orthorhombic ruthenium diselenide (space group Pnnm) (on the lattice of FeSe2) was studied in HSEsol, where its calculated lowest direct band-gap energy E_dir equals 2.223 eV. tetragonal Pb3 Sn1 Te4 (space group P4/mmm) was studied in PBE, where its C33 equals 103.8 GPa, its C44 equals 14.60 GPa, its νH equals 0.238, its longitudinal wave speed cL in a polycrystal equals 3.107 km s⁻¹, its transverse sound velocity vt of the polycrystalline aggregate equals 1.821 km s⁻¹ and its elastic Debye temperature θD equals 184.1 K. Within PET-OMat-S (machine-learned potential), Li4InH4 (space group I4/m) is found to have a C44 of 36.87 GPa, a νH of 0.234, a longitudinal wave speed cL in a polycrystal of 5.180 km s⁻¹, a transverse sound velocity vt of the polycrystalline aggregate of 3.054 km s⁻¹ and an elastic Debye temperature θD of 458.1 K. Within PBEsol, orthorhombic hafnium silicate (space group Fmmm) (+2.4% biaxial strain in the (100) plane) is found to have an average in-plane stress (tensile positive) of 3.040 GPa. Within PBEsol, tetragonal indium niobate (space group P4̄m2) (at 4 GPa) is found to have a ΔV/V0 of -2.173 %. Within PET-MAD-S 1.6 (machine-learned potential), GeSi2 (space group C2/m) (-3% biaxial strain in the (001) plane) is found to have an energy relative to the unstrained structure of 19.82 meV atom⁻¹ and an average in-plane stress (tensile positive) of -5.209 GPa. BaCdBiF (space group P4/nmm) (-2% uniaxial strain along [001]) was studied in r2SCAN, where its energy relative to the unstrained structure equals 0.981 meV atom⁻¹ and its uniaxial stress (+ tensile, − compressive) equals -0.577 GPa. Within PBE, monoclinic C1 Si7 (space group Pm) is found to have a D_calc of 2.482 g/cm3, an average nearest-neighbor distance of 2.165 Å, a unit cell dimension a of 7.382 Å, a unit-cell parameter b of 3.664 Å, a c of 10.95 Å and a conventional unit cell angle β of 109.5 °. Within PBE, hexagonal O1 Te2 Y2 (space group P6̄m2) (+1% uniaxial strain along [0001]) is found to have an energy relative to the unstrained structure of 1.368 meV atom⁻¹ and a uniaxial stress (+ tensile, − compressive) of 1.535 GPa. monoclinic Ge7 Ni6 Pd2 Si1 (space group Pm) (+1% biaxial strain in the (001) plane, other dimensions held) was studied in PBEsol, where its DOS near EF (about ±0.4 eV) equals 0.308 states/eV per atom, its energy relative to the unstrained structure equals 2.826 meV atom⁻¹ and its average in-plane stress (tensile positive) equals 3.480 GPa. Within r2SCAN, tetragonal K1 La1 O6 Sn2 (space group P4/mmm) is found to have an elastic Debye temperature θD of 539.7 K. Within GFN1-xTB (tight binding), trigonal Ge3 Si2 Sn1 (space group P3m1) (+1% biaxial strain in the (0001) plane) is found to have an average volume per atom of 24.9 Å³ per atom. W3MoS8 (space group Imm2) (-1% biaxial strain in the (010) plane) was studied in r2SCAN, where its reciprocal of the direction-averaged inverse hole effective mass equals 0.667 mₑ. LiMnPO4 (space group Pnma) was studied in PBE (remark: not the ground state), where its E_f equals -2.16 eV atom⁻¹. Within RPBE, zinc-blende GaN (space group F-43m) (+1.5% uniaxial strain along [111]) is found to have a calculated lowest direct band-gap energy E_dir of 1.709 eV. Experimentally, unstrained GaN (zincblende, F-43m) has a band gap of 3.3 eV (0 K). Within PBEsol, L11 NiCu (-1.5% uniaxial strain along [0001]) (remark: doubtful) is found to have a DOS near EF (about ±0.2 eV) of 0.846 states/eV per atom. Within rSCAN, ZrTi9Ge6 (space group Amm2) (at 9 GPa) is found to have a DOS near EF (about ±0.4 eV) of 0.619 states/eV per atom. An ultrathin sheet of Mo1 S2 Ta1 Te2 was studied in PBE+rVV10L, where its calculated electronic band gap equals 0.00 eV. Within PBEsol, tetragonal HZO (space group P4̄m2) (+1% biaxial strain in the (001) plane) is found to have a unit cell dimension a of 3.605 Å, a c of 5.134 Å, a D_calc of 8.306 g/cm3, an average nearest-neighbor distance of 2.077 Å, a minimum first-shell coordination distance d_min of Zr of 2.082 Å and a distance from zirconium to the furthest atom in its first coordination sphere of 2.082 Å. Within MACE-MPA-0 (machine-learned potential), inverse perovskite La₃InN (-3% biaxial strain in the (001) plane, other dimensions held) (remark: without LO-TO splitting) is found to have a maximum zone-center phonon frequency (no LO-TO splitting) of 234 cm⁻¹. An ultrathin sheet of Al1 Au1 Se2 was studied in PBE (remark: doubtful), where its ionization energy equals 5.23 eV. rhombohedral Bi2 O6 Pb1 Sn1 (space group R3) was studied in PW91 (remark: doubtful: it includes the strain energy of another functional's geometry), where its E_f equals -1.20 eV atom⁻¹. A sheet of In4AlGaSe6 was studied in PBE (remark: doubtful), where its ionization energy equals 5.96 eV. Within BLYP+D3, an ultrathin sheet of Ga6 S2 Se3 Te1 (remark: doubtful) is found to have an electron affinity (EA) of 4.14 eV. rhombohedral Pb7 S4 Se3 (space group R3̄m) (R-3m order with 43% unlike pairs) was studied in PBEsol, where its energy per atom referenced to the R3̄m-ordered phase with 29% unlike pairs equals 0.016 meV atom⁻¹. MgZn4S3Se2 (space group R3m) (+2.4% uniaxial strain along [1-100], other dimensions held) was studied in AM05, where its reciprocal of the direction-averaged inverse hole effective mass equals 0.397 mₑ, its energy relative to the unstrained structure equals 4.122 meV atom⁻¹ and its uniaxial stress (+ tensile, − compressive) equals 2.309 GPa. Within PBEsol, Ga5AlN6 (space group R3) is found to have an average volume per atom of 11.2 Å³ per atom. Within SevenNet-0 (machine-learned potential), AuGa2 (space group Fm-3m) is found to have a longitudinal wave speed cL in a polycrystal of 2.849 km s⁻¹, a transverse sound velocity vt of the polycrystalline aggregate of 1.004 km s⁻¹ and an elastic Debye temperature θD of 125.2 K. Experimentally, AuGa2 (Fm-3m) has a Debye temperature of 196 K (fluorite). Within HSE06@PBE, an ultrathin sheet of Mo1 S6 W2 (+2.4% uniaxial strain in its plane, at right angles to a shortest lattice vector) is found to have a calculated electronic band gap of 2.32 eV. monoclinic O8 Si1 Sn3 (space group P2/m) was studied in LDA, where its calculated electronic band gap equals 1.38 eV. Within revTPSS, orthorhombic Mo1 Si4 Ti2 V1 (space group Pmmm) is found to have an average volume per atom of 13.8 Å³ per atom. An ultrathin sheet of copper indium diselenide (on the lattice of CuInTe2) was studied in PBEsol, where its electron affinity (EA) equals 4.74 eV.